DFT results

Formula  Symmetry  Case  Theory  Remark  Result
tetragonal Ag4 Hf1 Mg5  P4/mmm  neutral Hf vacancy defect, 40-atom simulation cell  AM05  -  average DOS within approximately ±0.4 eV of the Fermi level 0.444 states/eV per atom
VMo2  Cmcm  -  HSE06  -  average DOS within approximately ±0.4 eV of the Fermi level 0.477 states/eV per atom
(101) tetragonal Sc4 Zr5 surface  I4/mmm  thickness t = 8.1 Å  r²SCAN  -  γ_surf 1.57 J m⁻²
stannite Cu2ZnGeSe4  I-42m  P substituting for Zn, 1 in 4  r²SCAN  -  cell length a 5.633 Å; c-axis length 11.16 Å; ⟨d⟩ from the doped site to its 4 NNs 2.562 Å; ΔV_atom/V_atom 1.637 %
wurtz-stannite Ag2CdGeS4  -  Be atom occupying a Ge lattice site, sublattice concentration 1/4  r²SCAN  -  cell length a 7.644 Å; cell parameter along the b axis 7.098 Å; c-axis length 6.617 Å; ⟨d⟩ from the doped site to its 4 NNs 2.096 Å; ΔV_atom/V_atom -2.393 %
trigonal Ir1 Ni2 Ru4  P3m1  Pt atom occupying a Ru lattice site (site 5 of 8), with 4.17% platinum  HSEsol  -  average DOS within approximately ±0.4 eV of the Fermi level 0.672 states/eV per atom
SnGe3Si6  R3m  As substituting for Si (site 6 of 6), 1 in 42  PBEsol  doubtful  energy of substitution 0.41 eV
Zr3Cu4Ge2  P31m  -  MS-PBEl  -  average DOS within approximately ±0.4 eV of the Fermi level 0.369 states/eV per atom
AgFeF4  Cmcm  Mn substituting for Fe, 1 in 6  r²SCAN  not the ground state  cell length a 3.902 Å; cell parameter along the b axis 11.18 Å; c-axis length 7.535 Å; ⟨d⟩ from the doped site to its 6 NNs 1.936 Å; ΔV_atom/V_atom -0.040 %
(010) orthorhombic Fe1 Ni5 surface  Cmmm  thickness t = 5.2 Å  PBEsol  -  maximum site-projected spin moment 2.782 μB
Cd4HgTe5  Cm  neutral Te vacancy (site 4 of 5), 30-atom cell  r²SCAN  -  average displacement of first-nearest-neighbor atoms away from the defect site -0.237 Å; maximum host-atom displacement 2.309 Å
tetragonal Si11 Sn3  I-4m2  neutral antisite Si on the Sn sublattice (site 1 of 2), 28-atom simulation cell  r²SCAN  -  average displacement of first-nearest-neighbor atoms away from the defect site -0.171 Å; maximum host-atom displacement 0.174 Å